orthorhombic Au4PbSiP2Bi2 (space group No. 38)
functional: DFT-LDA
density of states within about 0.2 eV of the Fermi level: 0.357 states/eV per atom

orthorhombic Hf2TaTiO8 (space group No. 25)
functional: SevenNet-l3i5 (machine-learned potential)
remark: without LO-TO splitting
highest zone-center phonon frequency: 682 cm-1

hexagonal SnSiC2 (space group No. 186)
functional: DFT (PBEsol)
hole mass (harmonic mean over directions): 0.481 m_e
shear modulus (Hill average): 114.3 GPa
Young's modulus (Hill average): 280.3 GPa
elastic constant C11: 334.1 GPa
elastic constant C12: 96.06 GPa

tetragonal Ga2PAs (space group No. 115), shear strain of +1.5% between the [110] and [001] directions
functional: DFT (PBE)
lowest optical phonon at the zone centre (negative if imaginary): 70.01 cm⁻¹

tetragonal ZrTiS4 (space group No. 119)
functional: DFT (PBEsol)
density: 3.509 g/cm³
mean distance to the nearest neighbour: 2.426 Å
lattice constant a: 4.931 Å
lattice constant c: 10.40 Å
mean distance from the S site to its 3 nearest neighbours: 2.465 Å

Mo2VS4Se2, free-standing 2D crystal
functional: PET-OMat-S (machine-learned potential)
formation energy: -0.83 eV/atom

hexagonal BiGaO3 (space group No. 194)
functional: DFT (PBEsol)
remark: doubtful
hole mass (harmonic mean over directions): 1.237 m_e

2H-AlN, +1% axial strain in the [0001] direction
functional: DFT (PBEsol)
mean electron effective mass: 0.30 m_e